DFT results

* ZrTiGe2Si2 (C2): MACE-MPA-0 (machine-learned potential) ΔHf -0.46 eV/atom
* rutile iridium oxide, tantalum replacing iridium (TaIr), 1 in 8: PBEsol energy of substitution -5.75 eV
* hexagonal In2Sr (P6_3/mmc), (10-11) face, 7.6 Å film: RPBE+D3 density of states N(E) averaged over approximately EF ± 0.2 eV 0.803 states/eV per atom
* alpha-quartz silica (P3_221), (10-10) face, 11.4 Å film: revPBE+D3(BJ) electron affinity χ 4.58 eV [observed: SiO2 (amorphous): electron affinity = 0.9 eV (298 K)]
* trigonal CMg2SSr (P3m1), neutral sulfur vacancy defect (VS), 30-atom cell: PBE+D3(BJ) calculated largest energy gap near the Fermi level 1.098 eV, calculated E_LUMO − E_HOMO 1.098 eV
* trigonal ILiNiO6 (P312): vdW-DF2 CBM effective mass 2.36 m_0
* AgCuAl3 (P3m1), (11-20) surface, 8.5 Å film: PBE work function Φ 4.41 eV
* hexagonal ClMg2P (P-6m2), (11-20) face, 6.7 Å film: LDA electron affinity χ 3.88 eV